DFT results

the gas-phase dissociation ScCl3(SMe2) → ScCl2(SMe2) + Cl / B2GP-PLYP-D3(BJ)//ωB97X-D3(BJ) (remark: not checked against measurements) / 0 K bond dissociation energy: 5.45 eV
the reaction SiI2CH3* → SiICH3* + I* on Si-terminated hexagonal MoSi2(10-11) / harmonic transition-state theory on optB88-vdW//rev-vdW-DF2 (remark: the same calculation in rev-vdW-DF2 missed its lab check on barriers; the surface itself rearranges) / log10(k_1/s⁻¹), forward step, T = 200 °C: 11.2 / log10(k_1/s⁻¹), forward step, T = 300 °C: 11.5 / log10(k_1/s⁻¹), forward step, T = 400 °C: 11.7 / lg(k_rev/s⁻¹) at 300 °C, site-normalised, unit coverages: 4.5
reaction dmpd* + O* → CH3C(CH2)CHC(CH2)CH2* + OH* on Ru(10-15), dmpd: 2,4-dimethylpentadienyl / optB88-vdW//rev-vdW-DF2 (remark: the same calculation in rev-vdW-DF2 missed its lab check) / activation barrier with respect to the separately adsorbed reactants: 1.83 eV
3C-carborundum, C-site vacancy, lowest-energy structure taken separately for each charge / DFT (r2SCAN) (remark: not checked against measurements) / defect relaxation volume for q = 0: -1.8 Å^3 / lower bound over defect orientations of the formation energy change per unit tensile biaxial strain in the (001) plane, defect charge 0: -86 meV/% / (dE_f/dε_∥)_max over orientations, (001) biaxial strain, tension positive, q = 0: 278 meV/% / lowest slope of formation energy vs. tensile strain among defect orientations, uniaxial stress along [110], charge 0: -46 meV/% / maximum ∂E_form/∂ε over orientations, uniaxial tension along [110] with lateral relaxation, charge state 0: 147 meV/%